Simulation summary

| Compound | Space group | System | Functional | Remark | Result | expt. |
|---|---|---|---|---|---|---|
| GaScYN$_{3}$ | Cmmm | - | HSE06 | - | calculated smallest direct gap 1.642 eV | - |
| ordered InAs$_{0.5}$Sb$_{0.5}$ | P3m1 | - | SevenNet-l3i5 (machine-learned potential) | - | elastic stiffness constant C$_{44}$ 14.36 GPa; ν$_{VRH}$ 0.332; hardness (Vickers, empirical estimate) 2.381 GPa; isotropic aggregate V$_{P}$ 3.423 km/s; shear sound speed (polycrystalline) 1.715 km/s; θ$_{D}$^el 178.5 K | - |
| WMoS4 | - | sheet, +0.5% biaxial strain in its plane | GFN1-xTB (tight binding) | - | energy relative to the unstrained structure 0.575 meV atom⁻¹; mean normal membrane stress (tension positive) 0.598 N/m | - |
| B$_{2}$AlP$_{3}$ | Imm2 | - | PBEsol | - | shear sound speed (polycrystalline) 5.784 km/s; θ$_{D}$^el 787.1 K | - |
| Be3CoO4 | Amm2 | - | MACE-MPA-0 (machine-learned potential) | not the ground state | lowest zone-center optical phonon frequency (negative if imaginary) 80.38 1/cm | - |
| CuRuNb$_{2}$ | P4/mmm | uniaxial strain ∥ [001]: -3% | PBEsol | - | cell volume per atom 15.1 A^3/atom | - |
| InAlO3 | P63/mmc | - | PBE | - | formation enthalpy -2.21 eV/atom | - |
| Sc2AgTiN4 | P-6m2 | -0.5% biaxial strain in the (0001) plane | SCAN | - | electronic DOS in a window of about ±0.2 eV centered on the Fermi energy 0.151 states/eV per atom | - |
| Al$_{8}$NiCuW$_{2}$ | P4/mmm | - | PBEsol | - | electronic DOS in a window of about ±0.4 eV centered on the Fermi energy 0.190 states/eV per atom | - |
| AlIn$_{2}$AsSb$_{2}$ | Pm | in the In$_{2}$GaAsSb$_{2}$ lattice | PBE | - | average nearest-neighbour interatomic distance 2.671 Å; average of the 4 shortest interatomic distances from the Al site 2.672 Å | - |
| InCuO | Pma2 | - | SevenNet-l3i5 (machine-learned potential) | doubtful: it includes the strain energy of another functional's geometry | formation enthalpy -0.48 eV/atom | - |
| cubic perovskite lead metastannate | - | pressure: 3 GPa | PBEsol | - | unit-cell edge length a 4.051 Å; mass density 9.337 g/cm³; average nearest-neighbour interatomic distance 2.194 Å; shortest bond length from Sn to its first coordination sphere 2.026 Å; first-shell Sn bond distance (max.) 2.026 Å; relative change in volume ΔV/V$_{0}$ -1.745 % | PbSnO3 (phase not stated) at ambient pressure: density = 8.1 g/cm³ |